Simulation summary

## ordered Zn0.75Cd0.25P2 (P1)
SevenNet-0 (machine-learned potential) results
Voigt–Reuss–Hill shear modulus: 14.97 GPa
Young's modulus E in the Hill approximation: 40.69 GPa
largest normal-mode wavenumber at the simulation cell's Brillouin-zone center: 359.8 cm-1
E_mix (ref. CdP2 and ZnP2, both Pna21): 4.187 meV per atom
Hill-averaged Poisson ratio: 0.359
polycrystalline P-wave velocity: 4.314 km s⁻¹

## Ca3PdAs4 (Immm)
PET-OMAD-S (machine-learned potential) results
Voigt–Reuss–Hill shear modulus: 17.18 GPa
Young's modulus E in the Hill approximation: 46.98 GPa
Hill-averaged Poisson ratio: 0.367
polycrystalline P-wave velocity: 4.205 km s⁻¹
vt (polycrystal): 1.925 km s⁻¹
Debye characteristic temperature from elastic data: 225.3 K

## barium bismuth oxide (BaBi2O6) (P-31m)
SevenNet-0 (machine-learned potential) results
Voigt–Reuss–Hill shear modulus: 25.71 GPa
Young's modulus E in the Hill approximation: 67.06 GPa
elastic stiffness constant C11: 135.1 GPa
elastic stiffness constant C12: 69.30 GPa
elastic stiffness constant C13: 38.22 GPa
elastic stiffness constant C33: 47.65 GPa

## magnesium tin selenide (Mg5Sn3Se8) (R-3m)
PET-OMat-S (machine-learned potential) results
Voigt–Reuss–Hill shear modulus: 29.39 GPa
Young's modulus E in the Hill approximation: 74.39 GPa
elastic stiffness constant C11: 88.60 GPa
elastic stiffness constant C12: 32.34 GPa
elastic stiffness constant C13: 36.48 GPa
elastic stiffness constant C33: 88.04 GPa

## barium cadmium gallium germanide (BaCdGaGe2) (I-4m2)
PET-MAD-S 1.6 (machine-learned potential) results
remark: doubtful: it relaxed to a cell whose proportions differ from the given one's by over 8%
Voigt–Reuss–Hill shear modulus: 14.40 GPa
Young's modulus E in the Hill approximation: 39.33 GPa
elastic stiffness constant C11: 62.58 GPa
elastic stiffness constant C12: 38.91 GPa
elastic stiffness constant C13: 44.44 GPa
elastic stiffness constant C33: 57.95 GPa

## AgCd2InSe4 (I-42m)
PET-MAD-S 1.6 (machine-learned potential) results
Voigt–Reuss–Hill shear modulus: 12.72 GPa
Young's modulus E in the Hill approximation: 35.01 GPa
elastic stiffness constant C11: 57.38 GPa
elastic stiffness constant C12: 42.97 GPa
elastic stiffness constant C13: 42.32 GPa
elastic stiffness constant C33: 56.46 GPa

## silver germanide (Ag5Ge) (C2/m)
PET-OMat-S (machine-learned potential) results
Voigt–Reuss–Hill shear modulus: 15.72 GPa
Young's modulus E in the Hill approximation: 44.34 GPa
Hill-averaged Poisson ratio: 0.410
polycrystalline P-wave velocity: 3.298 km s⁻¹
vt (polycrystal): 1.287 km s⁻¹
Debye characteristic temperature from elastic data: 166.2 K

## ordered Ti2Ge0.5Si0.5C (P-6m2)
PET-OMat-S (machine-learned potential) results
Voigt–Reuss–Hill shear modulus: 111.9 GPa
Young's modulus E in the Hill approximation: 272.4 GPa
elastic stiffness constant C11: 288.2 GPa
elastic stiffness constant C12: 95.70 GPa
elastic stiffness constant C13: 86.72 GPa
elastic stiffness constant C33: 333.5 GPa

## ordered Zn0.4Cd0.6Te (I-4m2)
PET-OMat-S (machine-learned potential) results
Voigt–Reuss–Hill shear modulus: 15.94 GPa
Young's modulus E in the Hill approximation: 41.83 GPa
elastic stiffness constant C11: 61.34 GPa
elastic stiffness constant C12: 18.13 GPa
elastic stiffness constant C13: 30.99 GPa
elastic stiffness constant C33: 51.35 GPa

## Nb3W3AlSn intermetallic (R3)
PET-OMAD-S (machine-learned potential) results
Voigt–Reuss–Hill shear modulus: 83.35 GPa
Young's modulus E in the Hill approximation: 219.0 GPa
elastic stiffness constant C11: 302.2 GPa
elastic stiffness constant C12: 136.3 GPa
elastic stiffness constant C13: 150.5 GPa
elastic stiffness constant C33: 283.8 GPa

## Mg2Cd2Zn2Te5Se (Pm)
PET-OMat-S (machine-learned potential) results
Voigt–Reuss–Hill shear modulus: 14.95 GPa
Young's modulus E in the Hill approximation: 39.63 GPa
largest normal-mode wavenumber at the simulation cell's Brillouin-zone center: 265.5 cm-1
E_mix (ref. MgCdZnTe3 and MgCdZnSe3, both R3m): -9.470 meV per atom
Hill-averaged Poisson ratio: 0.326
polycrystalline P-wave velocity: 3.461 km s⁻¹

## ordered Zn2Si0.5Ge0.5O4 (F-43m)
PET-MAD-S 1.6 (machine-learned potential) results
Voigt–Reuss–Hill shear modulus: 76.10 GPa
Young's modulus E in the Hill approximation: 201.8 GPa
elastic stiffness constant C11: 271.9 GPa
elastic stiffness constant C12: 154.4 GPa
elastic stiffness constant C44: 90.47 GPa
Hill-averaged Poisson ratio: 0.326

## La2SnSe (R-3m)
PET-OMat-S (machine-learned potential) results
Voigt–Reuss–Hill shear modulus: 21.72 GPa
Young's modulus E in the Hill approximation: 57.23 GPa
elastic stiffness constant C11: 76.14 GPa
elastic stiffness constant C12: 35.98 GPa
elastic stiffness constant C13: 43.85 GPa
elastic stiffness constant C33: 70.08 GPa

## MgHfAg2 intermetallic (Fm-3m)
PET-OMAD-S (machine-learned potential) results
Voigt–Reuss–Hill shear modulus: 35.63 GPa
Young's modulus E in the Hill approximation: 95.53 GPa
elastic stiffness constant C11: 125.2 GPa
elastic stiffness constant C12: 87.28 GPa
elastic stiffness constant C44: 54.29 GPa
Hill-averaged Poisson ratio: 0.341

## potassium hafnium tungsten oxide (K2HfWO6) (Fm-3m)
PBEsol results
Voigt–Reuss–Hill shear modulus: 116.8 GPa
Young's modulus E in the Hill approximation: 290.3 GPa
elastic stiffness constant C11: 417.3 GPa
elastic stiffness constant C12: 72.80 GPa
elastic stiffness constant C44: 89.69 GPa

## gallium orthoniobate (Cmcm)
MACE-MPA-0 (machine-learned potential) results
Voigt–Reuss–Hill shear modulus: 37.78 GPa
Young's modulus E in the Hill approximation: 97.08 GPa
Hill-averaged Poisson ratio: 0.285
polycrystalline P-wave velocity: 5.172 km s⁻¹
vt (polycrystal): 2.837 km s⁻¹
Debye characteristic temperature from elastic data: 396.8 K

## ordered In0.2Ga0.8P0.8Sb0.2 (R3m)
PBEsol results
Voigt–Reuss–Hill shear modulus: 39.24 GPa
Young's modulus E in the Hill approximation: 99.33 GPa
elastic stiffness constant C11: 127.9 GPa
elastic stiffness constant C12: 45.17 GPa
elastic stiffness constant C13: 35.78 GPa
elastic stiffness constant C33: 147.2 GPa

## Ni2CuAl intermetallic (I-4m2)
PET-OMat-S (machine-learned potential) results
Voigt–Reuss–Hill shear modulus: 58.60 GPa
Young's modulus E in the Hill approximation: 157.0 GPa
elastic stiffness constant C11: 211.2 GPa
elastic stiffness constant C12: 128.5 GPa
elastic stiffness constant C13: 149.7 GPa
elastic stiffness constant C33: 194.2 GPa

## Cs2RbWO3F3 (R3)
r²SCAN results
Voigt–Reuss–Hill shear modulus: 16.67 GPa
Young's modulus E in the Hill approximation: 43.41 GPa
elastic stiffness constant C11: 58.19 GPa
elastic stiffness constant C12: 23.44 GPa
elastic stiffness constant C13: 28.26 GPa
elastic stiffness constant C33: 52.41 GPa

## Ba2AuP (R3m)
PET-OMAD-S (machine-learned potential) results
Voigt–Reuss–Hill shear modulus: 12.05 GPa
Young's modulus E in the Hill approximation: 31.59 GPa
elastic stiffness constant C11: 43.30 GPa
elastic stiffness constant C12: 22.63 GPa
elastic stiffness constant C13: 20.42 GPa
elastic stiffness constant C33: 38.37 GPa

## Fe2Pd5Pt intermetallic (I4/mmm)
SevenNet-l3i5 (machine-learned potential) results
Voigt–Reuss–Hill shear modulus: 75.14 GPa
Young's modulus E in the Hill approximation: 199.4 GPa
largest normal-mode wavenumber at the simulation cell's Brillouin-zone center: 230.6 cm-1
E_mix (ref. FePt3 and FePd3, both Pm-3m): -3.268 meV per atom
Hill-averaged Poisson ratio: 0.327
polycrystalline P-wave velocity: 4.984 km s⁻¹

## ordered Zn0.25Hg0.75Se0.5S0.25Te0.25 (Pm)
PBEsol results
Voigt–Reuss–Hill shear modulus: 15.72 GPa
Young's modulus E in the Hill approximation: 42.82 GPa
largest normal-mode wavenumber at the simulation cell's Brillouin-zone center: 282.3 cm-1
E_mix (ref. Hg4Se2STe and Zn4Se2STe, both Pm): 6.345 meV per atom
Hill-averaged Poisson ratio: 0.362
polycrystalline P-wave velocity: 3.130 km s⁻¹

## Cs2CdGeCl6 (Fm-3m)
PET-MAD-S 1.6 (machine-learned potential) results
Voigt–Reuss–Hill shear modulus: 16.31 GPa
Young's modulus E in the Hill approximation: 41.73 GPa
elastic stiffness constant C11: 58.84 GPa
elastic stiffness constant C12: 17.79 GPa
elastic stiffness constant C44: 13.99 GPa
Hill-averaged Poisson ratio: 0.279

## magnesium germanium nitride (R-3m)
r²SCAN results
Voigt–Reuss–Hill shear modulus: 164.9 GPa
Young's modulus E in the Hill approximation: 392.7 GPa
largest normal-mode wavenumber at the simulation cell's Brillouin-zone center: 700.0 cm-1
Hill-averaged Poisson ratio: 0.191
polycrystalline P-wave velocity: 8.843 km s⁻¹
vt (polycrystal): 5.466 km s⁻¹